According to r²SCAN+U+rVV10, CoReO4 in No. 71 has a net magnetization of 0.0 μB/atom. At the PBE level, YNi$_2$Sn$_2$ in P2$_1$/m, No. 11 shows a net magnetization of 0.0 μB/atom. According to PBE, UAuSi in P6$_3$/mmc, No. 194 has a net magnetization of 0.0 μB/atom. According to r²SCAN, Fr3AuSn4 in P-4m2 has a net magnetization of 0.0 μB/atom. At the r²SCAN+rVV10 level, Cs4HgBi2 in P-3m1 shows a net magnetization of 0.0 μB/atom. At the r²SCAN level, In$_2$Al$_5$P$_7$ in P3, No. 143 shows a net magnetization of 0.0 μB/atom. According to r²SCAN+U, Fe2OF4 in Amm2 has a net magnetization of 0.0 μB/atom. At the r²SCAN level, CuMnInTe3 in Cm shows a net magnetization of 0.0 μB/atom. According to r²SCAN, KBH$_4$ in Fm$\bar{3}$m, No. 225 has a net magnetization of 0.0 μB/atom. At the r²SCAN+U level, KMnF$_3$ in Cmcm, No. 63 shows a net magnetization of 0.0 μB/atom. According to r²SCAN, NaHgAs in P6$_3$mc, No. 186 has a net magnetization of 0.0 μB/atom. At the r²SCAN level, CaEuSi$_2$O$_6$ in Fm$\bar{3}$m, No. 225 shows a net magnetization of 0.7 μB/atom. According to r²SCAN+rVV10, RaAg$_2$Hg$_2$S$_4$ in P4/nbm, No. 125 has a net magnetization of 0.0 μB/atom. At the PBE level, C$_3$N$_4$ in I$\bar{4}$2m, No. 121 shows a net magnetization of 0.0 μB/atom. According to r²SCAN, CeIn in Pm$\bar{3}$m, No. 221 has a net magnetization of 0.5 μB/atom. According to r²SCAN+rVV10, Li$_2$Ba$_6$Cd$_2$S$_9$ in P$\bar{3}$m1, No. 164 has a net magnetization of 0.0 μB/atom. At the r²SCAN level, Mg3Ru4Sb3 in I4/mmm shows a net magnetization of 0.0 μB/atom. According to r²SCAN+U, Fr$_7$Ni$_2$Cl$_{11}$ in C2/m, No. 12 has a net magnetization of 0.0 μB/atom. According to r²SCAN, Zr2Al3C4 in P-6m2 has a net magnetization of 0.0 μB/atom. According to HSE06, Cs$_5$AuSe$_2$ in Cm, No. 8 has a net magnetization of 0.0 μB/atom. According to r²SCAN, Cs$_2$InBi in P4$_1$, No. 76 has a net magnetization of 0.0 μB/atom. According to r²SCAN, KPaF$_6$ in Fm$\bar{3}$m, No. 225 has a net magnetization of 0.0 μB/atom. According to r²SCAN+U, U2O3 in P-3m1 has a net magnetization of 0.0 μB/atom. According to HSEsol, Rb$_2$AlS$_2$I in Cccm, No. 66 has a net magnetization of 0.0 μB/atom. According to r²SCAN+rVV10, Ag5Au3Hg4P8 in P2/m has a net magnetization of 0.0 μB/atom. According to r²SCAN, KBa$_2$Nb$_3$O$_{10}$ in Amm2, No. 38 has a net magnetization of 0.0 μB/atom. At the r²SCAN level, Lu$_2$S$_3$ in Pnma, No. 62 shows a net magnetization of 0.0 μB/atom. At the r²SCAN+rVV10 level, Rb$_2$K$_2$PtSe$_5$ in Pmma, No. 51 shows a net magnetization of 0.0 μB/atom. At the r²SCAN+U level, Rb$_2$Co$_2$O$_5$ in Cccm, No. 66 shows a net magnetization of 0.0 μB/atom. At the HSE06 level, Na$_2$BaO$_2$ in I$\bar{4}$2d, No. 122 shows a net magnetization of 0.0 μB/atom. According to r²SCAN+U, La2MnAlO6 in C2/m has a net magnetization of 0.0 μB/atom. At the r²SCAN level, Ta$_2$WOs in Fm$\bar{3}$m, No. 225 shows a net magnetization of 0.0 μB/atom.